Calculated properties

When the reaction HfCp2Me2 → C12H15Hf* + H* (by C-H scission; HfCp2Me2 = bis(cyclopentadienyl)dimethylhafnium) at a full inhibitor layer of acetic acid (bound by AcOH → C2H3O2* + ½ H2; 7.6 per nm²), less one molecule per cell, on bare Ru(0001) (1.57 nm² cell, gas at 10 Pa) is calculated with transition-state theory on r2SCAN+rVV10 (remark: not checked against measurements; a higher saddle may lie on the way; from a constrained structure, not a true saddle; the inhibitors move aside, over an unknown barrier; with estimated vibrations), the log10 of the prefactor of the reaction from the adsorbed state in s⁻¹ (250 °C) is 10.6 and the log10 of the rate constant of the reaction from the adsorbed state in s⁻¹ (250 °C) is -12.5.
When the reaction Hf(NMe2)4 → HfC8H24N4(H)* (in which the surface's O-H bond parts, with what it took from the surface in brackets; Hf(NMe2)4 = tetrakis(dimethylamido)hafnium) at a full inhibitor layer of imidazole (bound by imidazole + OH* → C3H3N2* + H2O; 3.3 per nm²) on amorphous HfO₂ with 6.7 OH per 100 Å² of surface (1.19 nm² cell, gas at 10 Pa) is calculated with transition-state theory on r2SCAN+rVV10 (remark: not checked against measurements; from a constrained structure, not a true saddle; one patch of a glass that a learned potential made; the true top may be higher; with estimated vibrations), the log10 of the prefactor of the reaction from the adsorbed state in s⁻¹ (250 °C) is 12.5.
When the reaction O-H* + AlMe2(OiPr) → O-AlMe(OiPr)* + CH4 (AlMe2(OiPr) = isopropoxodimethylaluminium) at a full inhibitor layer of bis(dimethylamino)dimethylsilane (bound by SiMe2(NMe2)2 + H* → SiC4H12N* + C2H7N; 2.1 per nm²) on amorphous SiO₂ with 4.1 OH per 100 Å² of surface (1.45 nm² cell, gas at 10 Pa) is calculated with transition-state theory on r2SCAN+rVV10 (remark: not checked against measurements; one patch of a glass that a learned potential made; the slab has a lower form; with estimated vibrations), the log10 of the prefactor of the reaction from the adsorbed state in s⁻¹ (250 °C) is 14.4.
We ran optB88-vdW//r2SCAN+rVV10 on the reaction CH3O3S* + H2 → MeSO3H + H* at a full inhibitor layer of methanesulfonic acid (bound by MeSO3H → CH3SO3* + ½ H2; 5.6 per nm²) on pristine (100) surface of TiN (1.78 nm² cell) (remark: r2SCAN+rVV10 missed its lab check on layers' densities and losses) and found that its activation barrier (from the adsorbed state) is 2.69 eV, its transition-state energy (relative to the separated reactants) is 2.61 eV, its reaction energy (from the separated reactants to the adsorbed products) is 2.11 eV, its reaction energy (from the separated reactants to the separated products) is 3.29 eV and its desorption energy of the gaseous product is 1.18 eV.
When the reaction MoCp2H2 → C10H11Mo* + H* (by C-H scission; MoCp2H2 = bis(cyclopentadienyl)dihydridomolybdenum) at a full inhibitor layer of butanethiol (bound by BuSH → C4H9S* + ½ H2; 6.1 per nm²), less one molecule per cell, on bare W(110) surface (1.48 nm² cell, gas at 10 Pa) is calculated with transition-state theory on r2SCAN+rVV10 (remark: not checked against measurements; an unconfirmed saddle; assumes that the H is carried off; the inhibitors move aside, over an unknown barrier; the reference layer relaxed to a lower form; with estimated vibrations), the log10 of the net rate per site in s⁻¹, ignoring competing reactions (150 °C) is -5.5, the log10 of the net rate per site in s⁻¹, ignoring competing reactions (250 °C) is -4.7 and the log10 of the net rate per site in s⁻¹, ignoring competing reactions (350 °C) is -4.0.
We ran r2SCAN+rVV10 on the reaction [C4H9S]* + Ta(NtBu)(NMe2)3 → NMe2* + [C4H9S]Ta(NtBu)(NMe2)2 (Ta(NtBu)(NMe2)3 = (tert-butylimido)tris(dimethylamido)tantalum) at a full inhibitor layer of butanethiol (bound by BuSH → C4H9S* + ½ H2; 6.1 per nm²) on bare Cu(111) surface (1.48 nm² cell) (remark: not checked against measurements; a surface atom is drawn up, over an unknown barrier; an inhibitor lifts off the surface, over an unknown barrier; from a constrained structure, not a true saddle) and found that its transition-state energy (relative to the separated reactants) is 3.00 eV and its activation barrier (from the adsorbed state) is 3.56 eV.